Relaxed structures from a DFT study of an ordered monolayer of the phosphonic acid C11H25O4P (R-PO(OH)2 → RPO3H* + ½ H2, R = 11-hydroxyundecyl) on bare Au(111)

They can include metastable forms, forms that only their symmetry keeps from distorting, and reference structures, such as a clean host or a free molecule. Many lattices were held, and may come from another functional. Learned potentials proposed many of the starting structures, and made any amorphous part.

A slab (12 Au, 11 C, 24 H, 4 O and 1 P atoms), relaxed in rev-vdW-DF2 with the first 6 atoms held:
52
Lattice="0 5.0219 0 -4.3491 -2.5109 0 0 0 42" pbc="T T F"
Au -1.45 -0.837 1
Au -2.899 1.674 1
Au 0 1.674 1
Au -2.899 -1.674 3.367
Au -1.45 0.837 3.367
Au 0 3.348 3.367
Au -0.01 0.012 5.75
Au -2.907 -0.013 5.765
Au -1.441 2.52 5.757
Au -1.469 -0.842 8.109
Au -2.915 1.69 8.099
Au -0.006 1.685 8.155
O -1.211 4.259 10.304
O -0.194 1.636 10.486
H -3.406 0.528 10.83
O -2.688 1.227 10.905
P -1.196 0.601 10.992
C -0.869 0.283 12.743
H -1.999 3.462 12.696
H -4.196 2.378 12.769
H -0.847 1.249 13.28
C -1.871 -0.692 13.37
H -2.866 -0.21 13.441
H -2.606 2.034 14.728
H -0.443 3.354 14.667
C -1.43 3.851 14.754
H -1.268 -0.299 15.419
C -2.423 2.891 15.407
H -3.403 -1.626 15.52
H -0.982 1.858 16.648
H -3.146 0.558 16.735
C -1.959 2.368 16.766
C -2.951 1.407 17.419
H -1.771 3.222 17.445
H -3.927 1.918 17.546
H -1.507 0.358 18.642
H -3.661 -0.94 18.733
C -2.481 0.871 18.771
C -3.475 -0.09 19.419
H -2.284 1.719 19.455
H -0.103 2.929 19.537
H -2.026 -1.106 20.668
H -4.161 2.552 20.676
C -3.019 -0.627 20.776
C -4.002 -1.63 21.377
H -2.884 0.215 21.478
H -0.635 1.368 21.519
H -2.512 2.393 22.591
C -3.52 2.826 22.707
O -4.342 1.745 23.188
H -3.452 -1.391 23.464
H -0.848 -0.397 23.477

A slab (12 Au, 11 C, 24 H, 4 O and 1 P atoms), relaxed in rev-vdW-DF2 with the first 6 atoms held:
52
Lattice="0 5.0219 0 -4.3491 -2.5109 0 0 0 42" pbc="T T F"
Au -1.45 -0.837 1
Au -2.899 1.674 1
Au 0 1.674 1
Au -2.899 -1.674 3.367
Au -1.45 0.837 3.367
Au 0 3.348 3.367
Au -4.338 -2.504 5.75
Au -2.909 0.017 5.765
Au -1.449 2.507 5.758
Au -4.348 -0.804 8.106
Au -1.432 -0.818 8.103
Au -2.891 1.689 8.155
O -0.08 1.432 10.298
O -2.849 1.874 10.489
H -2.221 0.194 10.829
O -1.971 -0.778 10.901
P -3.253 -1.763 10.992
C -3.695 -1.883 12.742
H -0.391 2.521 12.692
H -0.215 -0.053 12.768
H -2.87 2.642 13.282
C -4.047 -0.527 13.366
H -3.137 0.099 13.432
H -1.245 1.225 14.672
H -1.326 3.76 14.733
C -0.326 1.839 14.753
H -3.993 -1.24 15.415
C -0.666 3.178 15.406
H -4.09 1.268 15.509
H -2.327 -0.061 16.743
H -2.26 2.434 16.668
C -1.336 3.037 16.772
C -1.676 -0.645 17.423
H -0.676 2.458 17.447
H -0.749 -0.048 17.534
H -3.284 -1.379 18.671
H -3.347 1.14 18.742
C -2.357 -0.782 18.784
C -2.698 0.561 19.428
H -1.772 1.16 19.54
H -1.707 3.657 19.464
H -4.304 -0.174 20.684
H -0.024 4.873 20.713
C -3.383 0.431 20.788
C -3.728 1.786 21.402
H -2.729 -0.13 21.48
H -2.806 2.379 21.541
H -1.018 3.582 22.624
C -0.09 4.175 22.736
O -0.395 0.486 23.203
H -3.794 1.135 23.466
H -0.971 0.412 23.985

A slab (12 Au, 11 C, 24 H, 4 O and 1 P atoms), relaxed in rev-vdW-DF2 with the first 6 atoms held:
52
Lattice="0 5.0219 0 -4.3491 -2.5109 0 0 0 42" pbc="T T F"
Au -1.45 -0.837 1
Au -2.899 1.674 1
Au 0 1.674 1
Au -2.899 -1.674 3.367
Au -1.45 0.837 3.367
Au 0 3.348 3.367
Au -0.01 5.012 5.75
Au -2.89 0.007 5.767
Au -1.469 2.518 5.757
Au -1.489 -0.84 8.139
Au -2.919 1.669 8.128
Au -0.019 1.68 8.092
O -3.042 1.835 10.406
O -1.287 4.032 10.376
H -1.234 1.558 10.786
O -0.271 1.293 10.876
P -0.063 4.71 10.983
C -4.346 1.796 12.747
H -0.006 3.202 12.776
H -2.209 2.086 12.865
H -0.932 -0.364 13.22
H -3.141 -1.582 13.508
C -3.104 2.335 13.463
H -2.98 0.646 14.801
C -2.943 1.751 14.868
H -0.788 1.888 14.883
H -3.801 2.044 15.503
C -1.635 2.16 15.543
H -1.596 3.263 15.642
H -1.479 0.414 16.809
H -3.619 -0.877 16.882
C -1.428 1.516 16.913
H -2.265 1.793 17.584
C -0.101 1.898 17.565
H -0.053 2.999 17.682
H -4.272 -2.378 18.804
C -4.22 -1.278 18.921
H -2.061 -1.171 18.871
C -2.885 -0.9 19.56
H -0.698 1.499 19.607
H -2.831 0.201 19.673
H -2.73 2.364 20.816
H -0.479 3.527 20.813
C -2.645 3.464 20.919
C -1.283 3.812 21.516
H -3.44 -1.248 21.622
H -1.21 -0.115 21.655
H -1.158 2.026 22.735
C -1.031 3.116 22.847
O -4.034 0.782 23.327
H -3.918 1.718 23.577
H -1.763 3.46 23.605

A slab (12 Au, 11 C, 24 H, 4 O and 1 P atoms), relaxed in rev-vdW-DF2 with the first 6 atoms held:
52
Lattice="0 5.0219 0 -4.3491 -2.5109 0 0 0 42" pbc="T T F"
Au -1.45 -0.837 1
Au -2.899 1.674 1
Au 0 1.674 1
Au -2.899 -1.674 3.367
Au -1.45 0.837 3.367
Au 0 3.348 3.367
Au -2.89 0.011 5.756
Au -4.344 2.491 5.765
Au -1.459 2.508 5.753
Au -4.346 -0.837 8.08
Au -1.429 4.17 8.108
Au -2.889 1.64 8.171
O -1.68 -0.817 10.37
O -2.703 1.805 10.492
O -4.205 -1.161 10.651
H -0.588 0.663 10.679
P -2.727 3.253 10.955
H -0.405 3.351 12.651
C -2.569 3.405 12.752
H -2.75 -0.545 12.945
H -3.396 2.848 13.229
H -1.127 1.886 13.318
C -1.208 2.989 13.318
H -1.082 -0.379 14.699
H -3.192 0.942 14.702
C -1.005 3.538 14.732
C -4.023 0.642 15.371
H -1.836 3.204 15.385
H -3.956 -0.461 15.456
H -1.65 1.17 16.708
C -3.811 1.276 16.746
H -3.875 2.378 16.65
C -2.479 0.905 17.393
H -0.292 3.497 17.419
H -2.424 -0.195 17.517
H -2.3 2.68 18.617
H -0.093 1.464 18.703
C -2.251 1.58 18.745
C -0.92 1.204 19.393
H -3.082 1.324 19.43
H -0.87 0.104 19.518
H -0.753 2.976 20.626
H -2.864 -0.713 20.651
C -0.68 1.877 20.745
C -3.673 -0.986 21.353
H -1.482 1.586 21.448
H -3.608 -2.081 21.502
H -3.548 0.81 22.555
C -3.423 -0.279 22.678
O -2.077 -0.452 23.163
H -4.157 -0.615 23.437
H -1.964 3.636 23.423

A slab (28 Au, 22 C, 48 H, 8 O and 2 P atoms), relaxed in rev-vdW-DF2 with the first 14 atoms held:
108
Lattice="-2.8994 10.0437 0 -4.3491 -2.5109 0 0 0 42" pbc="T T F"
Au -4.349 -0.837 1
Au -1.45 -0.837 1
Au -2.899 1.674 1
Au -4.349 4.185 1
Au -1.45 4.185 1
Au -5.799 6.696 1
Au -2.899 6.696 1
Au -2.899 -1.674 3.367
Au -4.349 0.837 3.367
Au -1.45 0.837 3.367
Au -5.799 3.348 3.367
Au -2.899 3.348 3.367
Au -4.349 5.859 3.367
Au -2.899 8.37 3.367
Au -4.346 -2.482 5.713
Au -2.903 0.041 5.716
Au -4.335 7.548 5.733
Au -4.344 2.558 5.803
Au -1.463 2.563 5.765
Au -5.783 5.035 5.782
Au -2.88 5.056 5.819
Au -4.308 -0.804 8.087
Au -1.428 -0.765 8.098
Au -2.832 1.755 8.111
Au -5.816 6.813 8.119
Au -4.373 4.299 8.193
Au -1.434 4.272 8.177
Au -2.921 6.821 8.178
O -3.002 0.849 10.156
O -1.193 3.931 10.343
O -4.206 4.543 10.51
O -3.431 7.029 10.551
H -6.561 5.691 10.86
O -5.879 6.436 10.881
P -4.208 1.176 11.067
P -4.357 5.948 11.112
H -3.916 3.285 11.434
H -0.558 1.52 11.591
H -2.365 -0.917 11.993
O -3.861 2.428 11.985
C -4.403 -0.216 12.198
H -1.963 5.893 12.718
C -3.102 -0.762 12.803
C -4.127 5.849 12.901
H -0.771 2.604 12.98
H -2.621 4.294 13.044
H -3.321 -1.766 13.211
H -4.918 5.195 13.313
C -2.732 5.36 13.305
H -4.313 6.867 13.287
H -2.229 1.094 13.514
H -3.411 9.282 13.729
C -2.49 0.098 13.91
C -1.259 -0.567 14.526
H -4.67 2.855 14.56
H -3.243 0.277 14.701
C -2.466 5.561 14.798
H -4.446 8.481 14.919
H -2.508 6.643 15.032
H -5.469 1.386 15.124
C -5.463 2.489 15.24
H -4.64 -1.29 15.28
H -3.276 5.088 15.389
H -5.909 6.826 15.479
C -0.606 0.229 15.655
C -6.657 7.037 16.27
H -1.356 0.431 16.444
H -2.974 2.65 16.41
H -2.639 8.557 16.639
C -5.11 2.85 16.682
H -5.119 3.954 16.789
H -2.741 -1.26 17.057
H -3.754 1.208 17.074
C -3.75 2.316 17.127
H -4.064 6.818 17.217
H -1.549 4.982 17.363
C -5.985 7.794 17.416
C -4.805 7.028 18.014
H -3.83 -2.042 18.207
H -1.228 2.555 18.215
H -5.158 6.036 18.359
C -3.354 2.752 18.537
H -3.357 3.861 18.584
H -3.757 8.738 18.827
H -1.985 1.128 18.937
H -2.212 6.749 18.908
C -1.981 2.236 18.963
C -4.111 7.747 19.171
H -4.119 2.402 19.258
C -2.932 6.947 19.727
H -3.772 -0.061 19.959
H -4.839 7.953 19.978
H -3.276 5.961 20.089
C -1.543 2.703 20.351
H -1.532 3.81 20.384
H -4.818 4.24 20.562
H -6.256 6.16 20.554
C -4.511 -0.345 20.732
H -4.546 -1.451 20.757
C -6.55 5.136 20.864
H -2.283 2.378 21.105
O -5.407 4.398 21.324
H -2.857 7.747 21.744
C -4.02 0.173 22.077
H -4.024 1.276 22.085
O -2.655 -0.212 22.347
H -2.657 -1.141 22.64
H -4.688 -0.166 22.889

A slab (28 Au, 22 C, 48 H, 8 O and 2 P atoms), relaxed in rev-vdW-DF2 with the first 14 atoms held:
108
Lattice="-2.8994 10.0437 0 -4.3491 -2.5109 0 0 0 42" pbc="T T F"
Au -4.349 -0.837 1
Au -1.45 -0.837 1
Au -2.899 1.674 1
Au -4.349 4.185 1
Au -1.45 4.185 1
Au -5.799 6.696 1
Au -2.899 6.696 1
Au -2.899 -1.674 3.367
Au -4.349 0.837 3.367
Au -1.45 0.837 3.367
Au -5.799 3.348 3.367
Au -2.899 3.348 3.367
Au -4.349 5.859 3.367
Au -2.899 8.37 3.367
Au -1.456 2.522 5.741
Au -2.905 5.055 5.743
Au -2.92 0.008 5.785
Au -0.018 0.032 5.776
Au -4.351 2.557 5.751
Au -5.786 5.061 5.753
Au -4.345 7.577 5.759
Au -2.933 1.727 8.149
Au -4.338 4.2 8.137
Au -1.449 4.202 8.108
Au -5.832 6.792 8.13
Au -2.885 6.787 8.05
Au -4.402 -0.77 8.212
Au -1.494 -0.757 8.177
O -2.658 6.56 10.204
O -4.162 4.426 10.348
O -1.395 -0.782 10.555
O -0.54 1.678 10.631
O -5.131 6.752 10.796
H -4.869 7.734 10.789
P -3.818 5.814 10.874
H -3.7 0.429 10.95
O -3.006 1.156 10.997
P -1.498 0.619 11.178
H -5.596 2.978 12.141
H -2.04 3.94 12.466
C -3.357 5.663 12.611
H -3.434 -1.914 12.817
C -1.988 4.995 12.796
C -1.24 0.502 12.971
H -3.337 6.689 13.021
H -2.606 9.011 13.016
H -4.157 5.113 13.138
H -2.03 -0.149 13.389
H -1.424 1.518 13.368
C -7.092 7.541 13.363
H -3.765 2.534 13.865
H -4.448 0.957 14.277
C -1.544 5.09 14.254
C -4.494 2.035 14.534
H -5.923 3.644 14.565
H -4.68 7.644 14.625
H -2.277 4.573 14.905
C -6.826 7.646 14.867
H -5.359 6.062 15.016
H -4.033 -1.34 15.18
C -5.437 7.14 15.258
H -3.25 9.598 15.429
H -1.949 2.23 15.702
C -4.093 2.242 15.995
H -2.624 0.654 16.133
H -4.159 3.323 16.234
C -2.698 1.738 16.353
H -2.939 7.3 16.391
H -4.839 1.749 16.651
C -5.075 7.358 16.727
H -3.632 5.751 16.88
H -5.135 8.439 16.962
C -3.68 6.841 17.078
H -5.827 6.867 17.374
H -4.541 -0.533 17.553
C -2.339 1.992 17.817
H -0.871 0.409 17.997
H -2.41 3.078 18.024
H -5.485 4.534 18.12
C -0.947 1.495 18.203
H -3.097 1.512 18.467
C -3.259 7.113 18.522
H -1.815 5.505 18.654
H -3.302 8.202 18.722
C -6.204 4.087 18.835
H -3.988 6.659 19.219
H -2.789 -0.735 19.367
C -0.59 1.759 19.667
H -3.624 4.338 19.779
H -6.342 7.731 19.841
H -5.036 0.331 19.876
C -3.53 -1.227 20.023
H -1.323 1.241 20.317
C -5.738 4.378 20.262
H -4.274 2.79 20.359
C -4.313 3.886 20.516
H -5.792 5.468 20.45
H -2.079 6.413 20.982
C -3.161 -0.944 21.467
H -3.274 0.139 21.685
O -4.695 8.686 21.667
H -2.299 2.936 21.826
C -3.806 4.206 21.913
H -3.84 -1.497 22.146
O -2.414 3.868 22.089
H -3.865 5.291 22.103
H -4.48 8.76 22.615
H -4.429 3.694 22.672

A slab (28 Au, 22 C, 48 H, 8 O and 2 P atoms), relaxed in rev-vdW-DF2 with the first 14 atoms held:
108
Lattice="-2.8994 10.0437 0 -4.3491 -2.5109 0 0 0 42" pbc="T T F"
Au -4.349 -0.837 1
Au -1.45 -0.837 1
Au -2.899 1.674 1
Au -4.349 4.185 1
Au -1.45 4.185 1
Au -5.799 6.696 1
Au -2.899 6.696 1
Au -2.899 -1.674 3.367
Au -4.349 0.837 3.367
Au -1.45 0.837 3.367
Au -5.799 3.348 3.367
Au -2.899 3.348 3.367
Au -4.349 5.859 3.367
Au -2.899 8.37 3.367
Au -5.808 5.072 5.723
Au -2.886 5.061 5.744
Au -4.36 -2.47 5.771
Au -2.884 0.047 5.779
Au -4.351 2.534 5.756
Au -1.462 2.564 5.777
Au -4.373 7.59 5.768
Au -4.348 -0.755 8.103
Au -2.917 1.802 8.139
Au -4.368 4.291 8.098
Au -5.799 6.777 8.133
Au -2.9 6.778 8.084
Au -1.473 -0.734 8.199
Au -1.494 4.318 8.18
O -3.014 1.59 10.437
O -5.599 1.96 10.478
O -5.842 6.321 10.463
O -4.054 9.368 10.519
O -4.593 -0.402 10.619
O -3.2 6.961 10.644
H -1.2 1.804 10.671
H -4.182 6.732 10.675
P -4.389 1.179 10.972
P -2.893 8.515 11.008
C -4.282 1.185 12.782
C -2.765 8.523 12.821
H -1.318 2.035 12.898
H -4.112 6.827 12.905
H -3.307 0.711 12.991
H -6.104 5.614 13.018
H -4.213 2.234 13.119
H -2.765 9.575 13.159
C -1.049 2.923 13.497
H -1.964 3.542 13.558
C -3.805 7.662 13.557
H -4.72 8.248 13.761
H -2.263 6.595 14.61
H -1.795 0.638 14.738
H -4.381 5.232 14.653
H -3.971 -0.553 14.787
C -3.244 7.051 14.846
C -4.966 -0.076 14.884
C -4.143 5.971 15.444
C -1.578 1.416 15.497
H -4.825 0.78 15.572
H -3.042 7.84 15.596
H -2.55 1.894 15.727
H -5.114 6.408 15.751
H -2.532 4.819 16.308
H -4.604 3.39 16.36
H -4.382 -2.22 16.499
H -2.153 -1.088 16.477
C -3.508 5.235 16.625
C -1.021 0.729 16.744
C -4.38 4.108 17.174
C -1.93 -0.37 17.291
H -3.281 5.955 17.435
H -0.827 1.482 17.533
H -5.36 4.519 17.487
H -2.906 0.065 17.582
H -2.777 2.928 18.024
H -4.876 1.537 18.089
H -5.321 7.079 18.137
H -3.244 8.503 18.179
C -3.745 3.359 18.346
C -4.23 8.915 18.475
C -4.635 2.249 18.904
C -5.122 7.779 18.972
H -5.6 2.678 19.231
H -3.5 4.077 19.151
H -1.126 -0.428 19.308
H -6.11 8.184 19.262
H -0.727 2.145 19.701
H -3.016 1.098 19.771
H -5.64 5.179 19.766
H -3.54 6.592 19.855
C -4.009 1.484 20.072
C -4.529 6.999 20.146
C -4.881 0.322 20.545
C -5.434 5.858 20.613
H -3.842 2.183 20.913
H -1.515 3.22 20.873
H -6.406 6.272 20.941
H -4.336 7.695 20.987
H -3.24 -0.82 21.384
H -3.835 4.652 21.448
C -4.247 -0.477 21.675
C -4.823 5.043 21.743
O -0.623 0.83 21.991
O -5.601 3.88 22.082
H -1.521 1.083 22.278
H -2.135 6.692 22.369
H -4.137 0.156 22.579
H -4.673 5.68 22.639

A slab (28 Au, 22 C, 48 H, 8 O and 2 P atoms), relaxed in rev-vdW-DF2 with the first 14 atoms held:
108
Lattice="-2.8994 10.0437 0 -4.3491 -2.5109 0 0 0 42" pbc="T T F"
Au -4.349 -0.837 1
Au -1.45 -0.837 1
Au -2.899 1.674 1
Au -4.349 4.185 1
Au -1.45 4.185 1
Au -5.799 6.696 1
Au -2.899 6.696 1
Au -2.899 -1.674 3.367
Au -4.349 0.837 3.367
Au -1.45 0.837 3.367
Au -5.799 3.348 3.367
Au -2.899 3.348 3.367
Au -4.349 5.859 3.367
Au -2.899 8.37 3.367
Au -1.42 2.533 5.723
Au -4.347 2.558 5.706
Au -2.93 5.073 5.739
Au -2.893 0.002 5.768
Au -0.014 0.039 5.818
Au -5.819 5.054 5.782
Au -4.349 7.583 5.798
Au -2.898 1.775 8
Au -4.375 4.223 8.142
Au -1.451 4.254 8.064
Au -4.356 -0.781 8.186
Au -1.432 -0.823 8.219
Au -5.811 6.725 8.175
Au -2.918 6.708 8.186
O -4.225 -0.339 10.412
O -2.742 1.768 10.358
O -1.626 -0.492 10.466
O -3.15 6.479 10.521
H -3.331 2.551 10.634
O -4.002 4.004 10.616
P -2.894 0.237 10.891
H -6.288 5.222 10.901
O -5.599 5.95 10.978
P -4.083 5.437 11.147
H -1.828 2.288 12.586
C -2.973 0.452 12.688
H -3.627 7.638 12.779
H -3.991 0.833 12.881
C -3.715 5.472 12.921
H -2.658 5.154 13.001
H -2.913 -0.548 13.152
H -0.939 0.938 13.281
C -1.931 1.422 13.264
H -4.324 4.709 13.437
C -3.904 6.873 13.528
H -4.975 7.035 13.745
H -1.344 3.833 14.448
H -2.904 9.224 14.49
H -3.359 2.315 14.61
H -2.008 6.871 14.557
C -2.325 1.922 14.656
C -3.068 7.096 14.789
C -1.41 3.02 15.197
H -4.731 0.119 15.314
C -3.166 8.528 15.312
H -2.355 1.076 15.372
H -3.363 6.38 15.581
H -4.217 8.755 15.577
H -3.505 -1.63 16.16
H -5.567 6.048 16.249
H -5.236 3.001 16.305
H -2.918 4.001 16.395
C -1.891 3.607 16.523
C -6.614 6.294 16.514
C -6.687 7.742 16.995
C -5.338 2.203 17.067
H -0.488 0.463 17.242
H -4.319 1.802 17.224
H -1.972 2.797 17.275
H -2.536 8.126 17.346
H -2.702 0.112 17.799
H -4.749 7.788 17.965
H -4.765 4.679 18.203
H -2.502 5.77 18.2
C -5.8 8.042 18.204
C -5.849 2.818 18.369
C -2.985 -0.542 18.649
H -4.042 -0.295 18.874
C -4.917 3.878 18.951
H -6.089 7.383 19.045
H -3.919 3.436 19.125
H -1.661 4.524 19.115
H -1.931 1.908 19.393
H -1.059 -0.43 19.631
C -2.117 -0.197 19.859
H -4.219 6.282 20.05
H -6.423 4.961 20.07
C -2.242 1.277 20.249
C -5.433 4.498 20.25
H -3.302 1.529 20.445
H -2.382 -0.839 20.719
C -4.477 5.541 20.828
H -5.606 3.7 20.998
H -1.056 3.564 21.071
H -3.533 5.049 21.13
H -4.714 -1.138 21.341
C -1.425 1.667 21.475
H -6.033 6.747 21.739
O -1.525 3.072 21.772
C -5.069 6.287 22.017
H -1.8 1.148 22.37
O -4.243 7.377 22.461
H -3.42 7.007 22.831
H -5.269 5.587 22.853

A slab (28 Au, 22 C, 48 H, 8 O and 2 P atoms), relaxed in rev-vdW-DF2 with the first 14 atoms held:
108
Lattice="-2.8994 10.0437 0 -4.3491 -2.5109 0 0 0 42" pbc="T T F"
Au -4.349 -0.837 1
Au -1.45 -0.837 1
Au -2.899 1.674 1
Au -4.349 4.185 1
Au -1.45 4.185 1
Au -5.799 6.696 1
Au -2.899 6.696 1
Au -2.899 -1.674 3.367
Au -4.349 0.837 3.367
Au -1.45 0.837 3.367
Au -5.799 3.348 3.367
Au -2.899 3.348 3.367
Au -4.349 5.859 3.367
Au -2.899 8.37 3.367
Au -2.899 0.006 5.721
Au -1.462 2.546 5.723
Au -0.008 -0.003 5.751
Au -4.356 2.542 5.769
Au -5.776 5.047 5.789
Au -2.888 5.061 5.797
Au -4.336 7.541 5.759
Au -4.354 -0.814 8.096
Au -1.429 -0.763 8.139
Au -2.886 1.65 8.103
Au -5.797 6.74 8.137
Au -2.872 6.711 8.149
Au -4.331 4.183 8.153
Au -1.421 4.152 8.156
O -5.108 8.19 10.142
O -2.711 7.2 10.33
O -4.036 4.254 10.419
O -1.502 3.642 10.574
H -4.256 1.615 10.817
O -3.27 1.846 10.802
P -2.928 3.399 11.062
P -3.996 7.624 11.06
H -4.535 5.542 11.317
H -2.98 9.616 11.702
O -4.59 6.389 11.878
H -2.617 -0.213 12.207
C -3.572 8.885 12.284
H -5.229 3.599 12.607
C -3.065 3.676 12.838
C -1.858 -0.465 12.969
H -2.827 4.743 12.982
H -2.872 8.434 13.012
H -1.499 0.505 13.364
H -2.283 3.091 13.352
C -4.472 3.363 13.378
H -4.555 2.278 13.575
H -5.764 7.818 13.756
H -4.416 -0.259 13.923
C -2.508 -1.243 14.115
H -4.769 5.236 14.394
H -2.589 6.423 14.471
C -4.794 4.158 14.643
C -3.67 -0.453 14.721
H -4.652 8.589 14.898
H -3.305 0.545 15.036
C -6.152 3.802 15.244
H -4.002 3.999 15.4
H -1.809 5.243 15.532
H -0.386 0.388 15.609
H -1.913 2.389 15.617
C -4.367 -1.121 15.907
H -6.595 5.717 16.143
C -1.185 2.225 16.437
H -4.295 6.761 16.387
C -2.169 7.168 16.455
H -3.634 -1.295 16.719
H -5.164 0.722 16.711
C -3.472 6.739 17.127
H -5.696 4.622 17.194
H -3.807 2.594 17.251
H -2.277 0.603 17.371
H -3.387 5.682 17.45
C -1.918 1.617 17.634
H -3.955 8.656 18
C -3.1 2.472 18.095
H -2.745 3.492 18.338
H -5.949 7.111 18.29
C -3.844 7.603 18.33
H -1.205 1.48 18.472
H -5.728 2.896 18.83
C -5.124 7.149 19.026
H -4.21 0.88 19.054
H -3.011 7.594 19.057
C -3.86 1.904 19.294
H -4.985 6.115 19.394
C -5.054 2.773 19.698
H -2.753 -0.958 19.821
H -4.697 3.783 19.976
H -0.378 -0.015 20.083
H -3.168 1.798 20.155
C -5.536 8.047 20.193
H -1.84 3.673 20.604
C -1.512 4.697 20.85
C -6.839 7.602 20.855
H -4.729 8.075 20.947
O -2.728 5.425 21.105
H -6.715 6.593 21.29
H -4.505 -0.461 21.523
H -2.49 6.286 21.498
H -1.97 0.52 21.814
H -5.246 2.122 21.769
C -4.419 -1.486 21.941
O -1.314 0.621 22.53
H -3.7 -1.442 22.774

A slab (16 Au, 11 C, 24 H, 4 O and 1 P atoms), relaxed in rev-vdW-DF2 with the first 8 atoms held:
56
Lattice="-2.8994 5.0219 0 -4.3491 -2.5109 0 0 0 42" pbc="T T F"
Au -4.349 -0.837 1
Au -1.45 -0.837 1
Au -5.799 1.674 1
Au -2.899 1.674 1
Au -2.899 -1.674 3.367
Au -4.349 0.837 3.367
Au -1.45 0.837 3.367
Au -2.899 3.348 3.367
Au -2.896 0.002 5.74
Au -1.464 2.521 5.734
Au -4.375 2.524 5.777
Au -2.904 5.015 5.758
Au -4.365 -0.816 8.096
Au -1.499 -0.805 8.133
Au -5.802 1.664 8.146
Au -2.909 1.685 8.113
O -1.215 -0.434 10.332
O -5.914 1.462 10.461
H -4.306 2.03 10.946
P -2.988 3.83 11.038
O -3.337 2.263 11.086
H -3.308 -1.291 12.079
H -5.019 -1.052 12.436
C -2.9 4.44 12.735
C -4.11 -1.575 12.787
H -6.423 1.384 13.225
H -3.83 4.161 13.26
H -2.746 0.71 13.576
H -4.418 0.934 14.078
C -3.732 -1.12 14.197
C -3.49 0.383 14.328
H -5.716 3.361 14.511
H -4.518 -1.431 14.913
H -2.035 2.612 15.177
C -3.027 0.772 15.733
H -3.714 2.824 15.684
C -2.783 2.268 15.916
H -2.096 0.219 15.97
H -3.775 0.429 16.473
H -5.69 1.973 16.735
H -3.02 4.682 17.23
C -2.312 2.645 17.322
C -6.432 1.635 17.483
H -1.37 2.104 17.543
H -3.046 2.292 18.071
H -2.129 -1.132 18.201
H -3.813 -0.921 18.689
C -5.97 2.066 18.877
C -2.874 -1.441 18.96
H -5.024 1.552 19.136
H -6.707 1.736 19.635
H -1.547 0.724 19.723
C -2.424 -0.94 20.326
O -2.257 0.489 20.35
H -4.39 3.57 20.636
H -3.187 -1.155 21.09

A slab (16 Au, 11 C, 24 H, 4 O and 1 P atoms), relaxed in rev-vdW-DF2 with the first 8 atoms held:
56
Lattice="-2.8994 5.0219 0 -4.3491 -2.5109 0 0 0 42" pbc="T T F"
Au -4.349 -0.837 1
Au -1.45 -0.837 1
Au -5.799 1.674 1
Au -2.899 1.674 1
Au -2.899 -1.674 3.367
Au -4.349 0.837 3.367
Au -1.45 0.837 3.367
Au -2.899 3.348 3.367
Au -4.344 -2.498 5.747
Au -4.342 2.52 5.73
Au -2.906 0.005 5.759
Au -1.446 2.497 5.772
Au -5.769 1.693 8.105
Au -2.86 1.714 8.103
Au -4.31 4.195 8.116
Au -4.306 -0.85 8.17
O -3.382 1.632 10.254
O -4.041 -0.855 10.633
O -1.632 -0.16 10.866
H -0.93 0.57 10.867
P -3.157 0.328 11.03
H -2.042 2.483 12.443
H -3.742 2.889 12.525
C -3.349 0.78 12.783
C -2.972 2.256 12.998
H -4.393 0.588 13.083
H -2.71 0.098 13.372
H -6.072 1.954 13.921
H -3.427 4.712 14.295
C -2.781 2.65 14.46
C -2.526 4.152 14.618
H -1.929 2.085 14.888
H -3.667 2.358 15.057
H -2.573 -1.149 15.475
H -4.265 -0.913 15.922
C -6.497 2.052 16.04
C -3.348 -1.471 16.199
H -5.587 1.497 16.345
H -2.942 4.245 16.742
H -1.906 0.751 17.02
H -3.598 0.977 17.458
C -2.917 -1.067 17.609
C -2.676 0.434 17.75
H -4.886 3.41 17.869
H -3.676 -1.398 18.343
H -5.621 0.179 18.486
H -2.973 2.919 18.904
C -2.253 0.882 19.151
C -2.049 2.397 19.22
H -1.319 0.365 19.446
H -3.016 0.568 19.889
H -5.12 2.071 19.997
C -5.999 0.405 20.595
O -5.845 1.836 20.607
H -5.075 -0.095 20.944
H -2.439 2.705 21.335

A slab (16 Au, 11 C, 24 H, 4 O and 1 P atoms), relaxed in rev-vdW-DF2 with the first 8 atoms held:
56
Lattice="-2.8994 5.0219 0 -4.3491 -2.5109 0 0 0 42" pbc="T T F"
Au -4.349 -0.837 1
Au -1.45 -0.837 1
Au -5.799 1.674 1
Au -2.899 1.674 1
Au -2.899 -1.674 3.367
Au -4.349 0.837 3.367
Au -1.45 0.837 3.367
Au -2.899 3.348 3.367
Au -2.908 0.011 5.743
Au -7.242 2.513 5.735
Au -4.345 2.503 5.755
Au -1.468 2.52 5.78
Au -4.344 -0.836 8.124
Au -1.451 -0.824 8.095
Au -5.831 1.685 8.113
Au -2.886 1.65 8.165
O -5.564 2.117 10.275
O -3.019 1.537 10.524
P -4.458 1.389 11.047
H -1.413 2.095 10.975
O -4.793 -0.181 11.114
H -1.729 -0.944 11.948
C -4.54 2.041 12.728
C -4.206 3.539 12.816
H -3.112 3.671 12.758
H -5.577 1.865 13.064
H -3.88 1.438 13.375
H -1.414 1.176 13.545
H -2.958 -0.837 14.033
C -1.855 -0.874 14.109
C -1.323 0.521 14.434
H -4.589 -2.057 14.649
H -4.531 3.473 14.959
H -5.778 0.671 15.175
H -3.115 1.271 15.392
C -2.039 1.156 15.627
C -1.472 2.509 16.054
H -4.774 -0.134 16.387
H -1.996 0.458 16.486
H -5.913 2.67 16.745
H -3.312 3.363 16.805
C -2.28 3.187 17.163
C -6.021 2.001 17.622
H -4.997 1.83 18.005
H -2.381 2.501 18.027
H -3.158 -0.338 18.223
H -0.617 0.389 18.31
C -6.843 2.72 18.694
C -3.319 -0.97 19.115
H -2.324 -1.159 19.56
H -6.954 2.06 19.576
H -5.177 -0.002 19.671
C -4.179 -0.19 20.1
O -3.653 1.117 20.394
H -2.771 1.006 20.795
H -4.318 -0.77 21.036
